Calculated properties

HSE06 gives a random alloy of Cu2ZnSn0.375Ge0.625S4 (space group I-4) a gaps to the conduction edge at other points (zone-boundary point k = (0.5, 0.5, 0)) of 1.91 eV.

r2SCAN+rVV10 with HSE06 band edges gives Hf_{Zn} in zinc telluride (under the most favorable growth conditions for the defect) a formation energy with Fermi level at valence band top (charge +2) of 0.25 eV, a formation energy with Fermi level at valence band top (charge +1) of 1.23 eV, a formation energy with Fermi level at valence band top (charge 0) of 2.80 eV, a formation energy with Fermi level at valence band top (charge -1) of 4.87 eV, a formation energy with Fermi level at valence band top (charge -2) of 7.01 eV and a formation energy with Fermi level at valence band top (charge -3) of 9.72 eV.